First-principles data

Compound, Symmetry, System, Theory, Remark, Lowest stable defect charge state [e]
YAG garnet, -, Rh_Y center, DD-RSH-CAM, the carriers may be the host's own; a charge may not be stable; a further charge may be stable, -3
gallium aluminum antimonide (GaAlSb₂), P4̄m2, "Mgᵢ center, ordered phase of the alloy", r²SCAN+rVV10 with HSE06 band edges, a further charge may be stable; a lower state may be missing; the guest may have taken a host atom's site, 0.00
indium aluminum phosphide (InAl₃P₄), P4̄3m, "H_P center, ordered phase of the alloy", HSE06, a charge may not be stable, -2
inverse spinel zinc orthostannate, P4₁22, La_Sn center, HSE06, not checked against measurements, -1